According to r2SCAN+rVV10, Pt(MeCp)Me3 adsorbed on bare monoclinic ZrO2(-111) (coverage 0.75 per nm², intact) has a shortest H_ads–Zr_surf bond distance of 2.50 angstrom, a maximum change in Pt–C bond length upon adsorption of -0.031 angstrom and a maximum change in C–H bond length upon adsorption of 0.011 angstrom.